Computed values

Within r²SCAN, the ordered RhAs0.5Sb0.5(001) surface (space group #14) (11.5 Å slab) is found to have a work function of 4.79 eV.
the BaAg2In2(100) surface (space group #129) (9.5 Å slab) was studied in HSE (remark: doubtful: the cells may differ in a second way, such as a distortion that only some of them made, so their differences needn't come from the stated change), where its work function equals 3.40 eV.
Within BEEF-vdW, the (010) surface of Nb5TiC6 (space group C2/m) (14.1 Å film) is found to have a work function of 4.01 eV.
Within HSE, the W7Ag(100) surface (space group #65) (4.7 Å slab) is found to have a work function of 4.17 eV.